Simulation summary

Compound & Space group & Functional & Result \\
\hline
Th(BH4)3 & Fm-3c & DFT (r2SCAN) & saturation magnetization 0.056 T; electron spin polarisation at ε$_F$ 54 % \\
K2NaPu3O12 & R-3m & DFT (r2SCAN) & enthalpy of formation -2.33 eV per atom \\
tetragonal CuAu$_6$Ge & I4/mmm & DFT (r2SCAN) & Cu 3d electron count per atom (filled states) 9.8; band center ε_3d − E$_F$ of occupied Cu states -2.66 eV; Au 5d electron count per atom (filled states) 9.7; band center ε_5d − E$_F$ of occupied Au states -4.57 eV; Ge 4s electron count per atom (filled states) 1.7; band center ε_4s − E$_F$ of occupied Ge states -8.59 eV \\
monoclinic C$_{14}$H$_8$Mn$_2$N$_2$O$_{10}$ & P2$_1$/c & r2SCAN+rVV10 & largest local spin moment inside an integration sphere 4.16 μ_B; energy of the lowest competing magnetic order relative to the lowest altermagnetic order -3.1 meV per magnetic atom \\
orthorhombic Ca$_3$GaAl & Cmcm & DFT (r2SCAN) & imaginary part of the interband dielectric function at 3 eV 6.7; imaginary part of the interband dielectric function at 5 eV 4.2 \\
Mn2FeNbO6 & R3 & hybrid DFT (HSE06) & maximum absolute site-projected moment within Mn spheres 4.19 μ_B; maximum absolute site-projected moment within Fe spheres 3.94 μ_B \\
tetragonal Cs$_2$PtBr$_4$Cl$_2$ & I4/mmm & r2SCAN+rVV10 shifted to the HSE06 gap & refractive index extrapolated to infinite wavelength 2.03; ε$_{inf}$ 4.10; refractive index at a wavelength of 589 nm 2.15; static electronic birefringence 0.131; optical birefringence at 589 nm 0.203; energy at which direct absorption first reaches 1 per micrometre 2.99 eV \\
orthorhombic Cs$_4$Mg$_3$H$_{10}$ & Cmce & DFT (r2SCAN) & elastic modulus c$_{11}$ 43.8 GPa; elastic modulus c$_{12}$ 10.5 GPa; elastic modulus c$_{13}$ 7.4 GPa; elastic modulus c$_{22}$ 39.2 GPa; elastic modulus c$_{23}$ 11.4 GPa; elastic modulus c$_{33}$ 43.9 GPa \\
cubic YPd$_{12}$B$_4$ & Im$\bar{3}$ & DFT (r2SCAN) & reflectance at 450 nm 37 %; reflectance at 550 nm 53 %; reflectance at 633 nm 60 %; reflectance at 650 nm 59 % \\
triclinic C$_{12}$H$_{16}$Cl$_2$CuN$_4$O$_2$ & P$\bar{1}$ & r2SCAN+rVV10 & C 2p electron count per atom (filled states) 2.6; C 2p-band center vs. VBM (occupied states) -5.54 eV; O 2p electron count per atom (filled states) 4.3; O 2p-band center vs. VBM (occupied states) -5.09 eV; Cl 3p electron count per atom (filled states) 5.6; Cl 3p-band center vs. VBM (occupied states) -1.75 eV \\
RaSiO2(OH)2 & P21/c & DFT (r2SCAN) & H–O nearest-neighbor distance 0.96 Å; Si–O nearest-neighbor distance 1.59 Å; Ra–O nearest-neighbor distance 2.79 Å \\
trigonal RhPtBi$_2$ & P$\bar{3}$m1 & DFT (r2SCAN) & elastic modulus c$_{11}$ 159 GPa; elastic modulus c$_{12}$ 103 GPa; elastic modulus c$_{13}$ 88.2 GPa; elastic modulus c$_{33}$ 210 GPa; elastic modulus c$_{44}$ 39.7 GPa; elastic modulus c$_{14}$ 1.1 GPa \\
triclinic C$_{13}$H$_{28}$N$_2$O$_{13}$ & P1 & r2SCAN + SOC & hole-band spin splitting 0.00 meV; SOC-induced conduction-band spin splitting 0.00 meV \\
rhombohedral Mg$_3$Ag$_2$Al$_7$ & R$\bar{3}$m & DFT (r2SCAN) & imaginary part of the interband dielectric function at 3 eV 11; imaginary part of the interband dielectric function at 5 eV 2.3 \\
monoclinic GaTiI$_4$ & C2/m & hybrid DFT (HSE06) & calculated min. direct gap 1.07 eV; calculated band gap with SOC 0.74 eV \\
rhombohedral Ba$_3$Pt$_8$Sn & R3m & DFT (r2SCAN) & resistivity × MFP, worst axis 29.9 ×10⁻¹⁶ Ω m² \\